{"formula": "Ni12Sb3As2", "sg": "P2/m", "case": "(10-1) surface", "xc": "r2SCAN meta-GGA", "r2SCAN-calculated energy of nondissociative adsorption of H2 [eV]": -0.46}
{"formula": "WRbO3(111) surface", "sg": "Fd-3m", "xc": "r2SCAN meta-GGA", "r2SCAN-calculated energy of nondissociative adsorption of H2 [eV]": -0.12}